DFT results

formula & space group & system & theory & defect formation energy [eV] \\
\hline
In6Ga2As5Sb3 & Cm & neutral Sb vacancy (site 1 of 3), 32-atom cell, from the pure elements & DFT (r2SCAN) & 2.32 \\
orthorhombic CaLa₂Cu₄Si₄ & Immm, #71 & neutral La vacancy (V_La), 33-atom host supercell, chemical potentials taken from the elemental phases & PET-OMAD-S (machine-learned potential) & 4.10 \\
orthorhombic Cd₅Hg₂S₆Se & Imm2, #44 & neutral antisite Cd on the Hg sublattice (Cd_Hg) (next to 4 S), 28-atom host supercell, chemical potentials taken from the elemental phases & DFT (r2SCAN) & -1.19 \\
trigonal Hf₃VC₂As₂ & P3m1, #156 & neutral antisite vanadium on the Hf sublattice (site 2 of 3), 32-atom host supercell, chemical potentials taken from the elemental phases & DFT-PBEsol & 1.18 \\
tetragonal MgSc₃Pd₁₂ & P4/mmm, #123 & neutral Pd vacancy (V_Pd) (site 5 of 5), 32-atom host supercell, chemical potentials taken from the elemental phases & DFT (r2SCAN) & 1.47 \\
rhombohedral RbBrCl₂ & R-3m, #166 & neutral antisite Br on the Cl sublattice (Br_Cl), 48-atom host supercell, chemical potentials taken from the elemental phases & DFT (r2SCAN) & 0.22 \\
monoclinic Y₂Sc₂In₃N₇ & C2/m, #12 & neutral Y vacancy (V_Y), 42-atom host supercell, chemical potentials taken from the elemental phases & MACE-MPA-0 (machine-learned potential) & 5.52 \\
monoclinic Sc₃Bi₂Se & C2/m, #12 & neutral Bi vacancy (V_Bi) (site 3 of 3), 36-atom host supercell, chemical potentials taken from the elemental phases & DFT (r2SCAN) & 2.83 \\